Computed values

Within DFT-r2SCAN, hexagonal La₂RbCsO₄ [P6̄m2] is found to have a CBM effective mass of 0.64 m₀.

monoclinic Al₂Ag₂Se₃Te [C2] was studied in optB86b-vdW, where its CBM effective mass equals 0.12 m₀.

orthorhombic CdPb₄Te₅ [Immm] was studied in DFT-r2SCAN, where its CBM effective mass equals 0.17 m₀.

Within DFT-r2SCAN, orthorhombic PbSnSrTe₃ [Imm2] is found to have a CBM effective mass of 0.15 m₀.

monoclinic NaK₂RbCl₄ [P2/m] was studied in TM, where its CBM effective mass equals 0.44 m₀.

tetragonal ordered ZnS₀.₂Te₀.₈ [I4̄] was studied in DFT-r2SCAN, where its CBM effective mass equals 0.12 m₀.

Within N12, cubic BaSiF₆ [Fm3̄m] is found to have a CBM effective mass of 0.64 m₀.

tetragonal In₂AgLiS₄ [I4̄] was studied in TASK, where its CBM effective mass equals 0.31 m₀.

Within DFT-r2SCAN, monoclinic InAgMgTe₃ [Cm] is found to have a CBM effective mass of 0.13 m₀.

Within N12, orthorhombic GaCd₂NaSe₂S₂ [Fmm2] is found to have a CBM effective mass of 0.17 m₀.

Within DFT-PBEsol, monoclinic TlKS₅ [Cm] is found to have a CBM effective mass of 0.72 m₀.

monoclinic ThAgLiTl₂O₄ [Cm] was studied in DFT-PBEsol, where its CBM effective mass equals 0.45 m₀.